optB88-vdW//rev-vdW-DF2 gives the reaction chd* → cyclo[CH2CHCHCHCHCH]* + H* on Mo(110) precovered with 2.3 (EtCp) per nm² (1.75 nm² cell, chd: 1,3-cyclohexadiene) (remark: the same calculation in rev-vdW-DF2 missed its lab check on clean surfaces' barriers) an activation energy from the adsorbed reactant of 0.22 eV.